Simulation summary

Si: the Si(001) surface with 1 Ge, 1 P and 3 H added, structure 8e1bbb
functional: PBEsol
energy from the start: -1.59 eV